## glassy Co-Cr-Si (20 at.% Cr and 18 at.% Si, balance Co)
r2SCAN results
remark: a learned potential made the glass
ρ: 7.539 g/cm^3
mean coordination: 12.573
mean bond length ⟨d⟩: 2.540 angstrom
ΔE_f: 0.036 eV atom⁻¹